optPBE-vdW run on Bi1 Fr1 Zn1 (space group P-6m2, no. 187), (11-20)-oriented surface, d_slab = 7.0 Å finished: electron affinity = 3.07 eV
DFT (r2SCAN) run on Co4 Fe1 Ni1 (space group P3m1, no. 156), (11-20)-oriented surface, d_slab = 7.4 Å (remark: doubtful: the cells may differ in a second way, such as a distortion that only some of them made, so their differences needn't come from the stated change) finished: net magnetic moment = 1.89 μB/atom